First-principles data

Task: estimate the r²SCAN result for the Nb-Rh-In compound NbRh4In3 (space group I4/mmm, #139).
Answer: density 10.79 g/cm³, energy above competing phases -10 meV/atom, cohesive energy 4.96 eV/atom and states at Fermi level 0.21 per eV per atom